crystal  case  method  result
second intermediate in the aqueous cleavage of the Si-P bond of SiH2(OH)-PH2 (a cluster model of phosphorus-doped silicon) by HF with H3O⁺  3 further explicit waters, etchant at 1 mol/L, its parts already together, associative path; at this point: adduct  ωB97M-V/SMD//B3LYP-D4  Wiberg bond index of the Si–P bond to the leaving group 0.75; q$_{IAO}$(central Si) 1.15 e; IAO charge q(P) of the leaving atom 0.37 e; bond order (Wiberg) of the new Si–F linkage 0.47
intermediate in the aqueous cleavage of the Si-P bond of SiH2(OH)-PH2 (a cluster model of phosphorus-doped silicon) by HF2⁻ with NH4⁺  3 further explicit waters, etchant at 1 mol/L, its parts already together, associative path; at this point: adduct  ωB97M-V/SMD//B3LYP-D4  Wiberg bond index of the Si–P bond to the leaving group 0.89; q$_{IAO}$(central Si) 1.06 e; IAO charge q(P) of the leaving atom -0.21 e; bond order (Wiberg) of the new Si–F linkage 0.36
second transition state in the aqueous cleavage of the Si-P bond of SiF3-PH2 (a cluster model of phosphorus-doped silicon) by HF  3 further explicit waters, etchant at 1 mol/L, associative path; at this point: 2 H transfers  ωB97M-V/SMD//B3LYP-D4  Wiberg bond index of the Si–P bond to the leaving group 0.78; q$_{IAO}$(central Si) 1.85 e; IAO charge q(P) of the leaving atom 0.07 e